DFT results

[r²SCAN+D3(BJ)] monoclinic SbSe (C2/m): mean interlayer spacing ⟨d⟩ = 7.066 Å
[r²SCAN+D3(BJ)] monoclinic SnPdSe3 (P21/m): mean interlayer spacing ⟨d⟩ = 9.142 Å
[r²SCAN+D3(BJ)] monoclinic VZr2Hf2Se10 (C2/m): mean interlayer spacing ⟨d⟩ = 6.088 Å
[r²SCAN+D3(BJ)] monoclinic TaZrHf2Se8 (Pm): mean interlayer spacing ⟨d⟩ = 6.199 Å